Simulation summary

first transition state in the aqueous oxidation of the Ge-Si bond of GeH(OH)2-SiH3 (a cluster model of SiGe) by H2O2 with NH3, 3 further explicit waters, etchant at 1 mol/L, its parts already together, multistep oxidation; at this point: Si-O forms and H transfer by ωB97M-V/SMD//B3LYP-D4 => WBI(Ge–Si_leaving) 0.95, intrinsic atomic orbital (IAO) charge on the Ge center 0.99 e, IAO partial charge of the leaving silicon atom 0.47 e
transition state 1 of aqueous Ge-Si bond cleavage in Ge(SiH$_3$)$_2$(OH)-SiH$_3$, modelling SiGe, by OH⁻ as the attacking anion with N(CH$_3$)$_4$⁺ as the cation, 3 further explicit waters, etchant at 1 mol/L, its parts already together, associative path; at this point: Ge-O forms and H transfer by ωB97M-V/SMD//B3LYP-D4 => WBI(Ge–Si_leaving) 0.96, intrinsic atomic orbital (IAO) charge on the Ge center 0.33 e, IAO partial charge of the leaving silicon atom 0.43 e, Ge-O Wiberg bond order (forming bond) 0.09
TS2 of the HF$_2$⁻-mediated Ge-Si bond cleavage with NH$_4$⁺ in water for the SiGe model cluster GeH(OH)$_2$-SiH$_3$, 3 further explicit waters, etchant at 1 mol/L, its parts already together, associative path; at this point: Ge-Si breaks by ωB97M-V/SMD//B3LYP-D4 => WBI(Ge–Si_leaving) 0.14, intrinsic atomic orbital (IAO) charge on the Ge center 1.50 e, IAO partial charge of the leaving silicon atom -0.27 e
intermediate in the aqueous oxidation of the Ge-Si bond of GeH2(OH)-SiH3 (a cluster model of SiGe) by H2O2 with HF, 3 further explicit waters, etchant at 1 mol/L, its parts already together, multistep oxidation; at this point: with the bond whole by ωB97M-V/SMD//B3LYP-D4 => WBI(Ge–Si_leaving) 0.58, intrinsic atomic orbital (IAO) charge on the Ge center 0.33 e, IAO partial charge of the leaving silicon atom 0.83 e
first activated complex in the wet oxidation of the Ge-Si bond of SiGe cluster GeH(OH)$_2$-SiH$_3$ by H$_2$SO$_5$ in aqueous solution, 3 further explicit waters, etchant at 1 mol/L, its parts already together, multistep oxidation; at this point: Si-O forms and 2 H transfers by ωB97M-V/SMD//B3LYP-D4 => WBI(Ge–Si_leaving) 0.86, intrinsic atomic orbital (IAO) charge on the Ge center 0.94 e, IAO partial charge of the leaving silicon atom 0.59 e